DFT results

- Zn2CdSe2Te (No. 156): HSE06 hybrid DFT computed smallest valence-to-conduction band gap at the same k-point 1.448 eV, hole effective mass (harmonic mean over directions) 0.271 m_e
- Mg3Cd3S2Te4 (P1), Bi substituting for Te (site 3 of 4), 1 in 12: SOGGA (remark: doubtful: it includes the strain energy of another functional's geometry) substitution energy E_sub 2.05 eV
- monoclinic Ga2S3 (No. 9), hafnium-for-gallium substitution (site 2 of 2), on 1 of 12 sublattice sites: r2SCAN+D3(BJ)-ATM (remark: doubtful: it includes the strain energy of another functional's geometry) substitution energy E_sub -0.29 eV
- ZrAuCu (I4mm), (100) surface, 6.8 Å film: HSE06 hybrid DFT electronic density of states near the Fermi level (within about 0.2 eV) 0.452 states/eV per atom